crystal & symmetry & system & functional & remark & result \\
\hline
NbW$_3$Se$_6$Te$_2$ & P3m1 & neutral antisite niobium on the tellurium sublattice ($\mathrm{Nb_{Te}}$) (site 1 of 2), 36 atoms/cell & LDA & - & density of states N(E) averaged over approximately E$_F$ ± 0.4 eV 0.372 states/eV per atom \\
Sc$_3$Cu$_4$Sn$_2$ & P31m & - & N12 & - & density of states N(E) averaged over approximately E$_F$ ± 0.4 eV 0.611 states/eV per atom \\
MgNi$_6$Ge$_6$ & P6/mmm & - & HSE06 & - & density of states N(E) averaged over approximately E$_F$ ± 0.4 eV 0.328 states/eV per atom \\
Ni7Zn3 & C2/m & - & optB86b-vdW & - & density of states N(E) averaged over approximately E$_F$ ± 0.4 eV 1.072 states/eV per atom; spin polarization near the Fermi level -23.51 %; highest spin moment of any atom 0.301 μB \\
V$_7$Rh & I4/mmm & substitutional molybdenum on the vanadium site ($\mathrm{Mo_{V}}$) (next to 1 Rh and 13 V), 1 in every 28 substituted & LDA & - & density of states N(E) averaged over approximately E$_F$ ± 0.4 eV 0.970 states/eV per atom \\
NiBiSe & P2$_1$3 & - & HSE06 & - & density of states N(E) averaged over approximately E$_F$ ± 0.4 eV 0.381 states/eV per atom \\
HfZr$_{11}$Al$_{12}$ & Imm2 & - & HSE06 & - & density of states N(E) averaged over approximately E$_F$ ± 0.4 eV 0.525 states/eV per atom \\
YbSi3 & I4/mmm & neutral B interstitial, 64-atom cell & SG4 & - & density of states N(E) averaged over approximately E$_F$ ± 0.4 eV 0.343 states/eV per atom \\
Pd$_2$Ni & I4/mmm & neutral nickel vacancy ($\mathrm{V_{Ni}}$), 27 atoms/cell & r2SCAN & - & density of states N(E) averaged over approximately E$_F$ ± 0.4 eV 0.995 states/eV per atom; spin polarization near the Fermi level -61.70 %; highest spin moment of any atom 1.127 μB \\
Mg$_4$Au$_2$Ag$_3$ & P$\bar{3}$m1 & substitutional palladium on the silver site ($\mathrm{Pd_{Ag}}$) (14-fold site), 1 in every 12 substituted & r2SCAN & - & density of states N(E) averaged over approximately E$_F$ ± 0.4 eV 0.267 states/eV per atom \\
Zr$_5$C$_2$N$_3$ & I4/mmm & neutral nitrogen vacancy ($\mathrm{V_{N}}$) (site 1 of 2), 50 atoms/cell & r2SCAN+rVV10 & - & density of states N(E) averaged over approximately E$_F$ ± 0.4 eV 0.255 states/eV per atom \\
Mo$_3$Pd$_{13}$ & Amm2 & neutral antisite palladium on the molybdenum sublattice ($\mathrm{Pd_{Mo}}$) (next to 1 Mo and 11 Pd), 32 atoms/cell & HISS & - & density of states N(E) averaged over approximately E$_F$ ± 0.4 eV 0.537 states/eV per atom \\
Y$_3$PdZn$_3$Si$_2$ & P31m & neutral antisite zinc on the silicon sublattice ($\mathrm{Zn_{Si}}$), 27 atoms/cell & HSE06 & - & density of states N(E) averaged over approximately E$_F$ ± 0.4 eV 0.359 states/eV per atom \\
U$_2$PtC$_2$ & I4/mmm & neutral uranium vacancy ($\mathrm{V_{U}}$), 25 atoms/cell & HSE06 & - & density of states N(E) averaged over approximately E$_F$ ± 0.4 eV 0.311 states/eV per atom; spin polarization near the Fermi level 14.64 %; net spin magnetisation per cell 10.9 μB; highest spin moment of any atom 1.391 μB \\
Pd$_2$Ga$_3$ & C2/m & - & optPBE-vdW & - & density of states N(E) averaged over approximately E$_F$ ± 0.4 eV 0.272 states/eV per atom \\
ScHf2Cu9 & C2/m & Ag substituting for Cu (site 3 of 3), 1 in 27 & HSE06 & - & density of states N(E) averaged over approximately E$_F$ ± 0.4 eV 0.601 states/eV per atom \\
Rb$_2$VCl$_5$Br & I4mm & neutral vanadium interstitial, 36 atoms/cell & PBEsol & - & density of states N(E) averaged over approximately E$_F$ ± 0.4 eV 0.495 states/eV per atom; spin polarization near the Fermi level 99.98 %; net spin magnetisation per cell 9 μB; highest spin moment of any atom 2.091 μB \\
MoCo$_2$Al & Fm$\bar{3}$m & - & BEEF-vdW & - & density of states N(E) averaged over approximately E$_F$ ± 0.4 eV 0.831 states/eV per atom; spin polarization near the Fermi level 26.53 %; highest spin moment of any atom 1.209 μB \\
SrRh$_2$SiGe & I4mm & neutral silicon vacancy ($\mathrm{V_{Si}}$), 25 atoms/cell & r2SCAN+SOC & - & density of states N(E) averaged over approximately E$_F$ ± 0.4 eV 0.378 states/eV per atom \\
Ga$_2$AlN$_2$P & P6$_3$mc & - & MVS & - & density of states N(E) averaged over approximately E$_F$ ± 0.4 eV 0.032 states/eV per atom \\
Nb2WB6 & R-3m & - & PBEsol & - & density of states N(E) averaged over approximately E$_F$ ± 0.4 eV 0.385 states/eV per atom; energy relative to the composition-weighted average of NbB$_2$ and WB$_2$ in their P6/mmm forms -6.358 meV/atom \\
PtPbAsO$_6$ & P312 & neutral oxygen vacancy ($\mathrm{V_{O}}$), 27 atoms/cell & HSEsol & doubtful: a missing or small moment may come from starting with too little spin, or none & density of states N(E) averaged over approximately E$_F$ ± 0.4 eV 0.181 states/eV per atom \\
VW3N4 & Pmm2 & neutral N vacancy (next to 2 V and 4 W), 32-atom cell & PBEsol & - & density of states N(E) averaged over approximately E$_F$ ± 0.4 eV 0.425 states/eV per atom \\
AlB2-type ScB$_2$ & - & substitutional chlorine on the boron site ($\mathrm{Cl_{B}}$), 1 in every 16 substituted & r2SCAN+SOC & - & density of states N(E) averaged over approximately E$_F$ ± 0.4 eV 0.237 states/eV per atom \\